Calculations on CH₃CH₂CH(ads) → CH₃CH₂C(ads) + H(ads) on Al-terminated RuAl(100) with harmonic transition-state theory on RPBE//rev-vdW-DF2 yield a log₁₀ of the forward rate constant kf (s⁻¹) at 200 °C of -3.7, a log₁₀ of the forward rate constant kf (s⁻¹) at 300 °C of -0.8, a log₁₀ of the forward rate constant kf (s⁻¹) at 400 °C of 1.3 and a log10 of the reverse rate constant in s⁻¹ at 300 °C, per site at unit coverages of 5.3.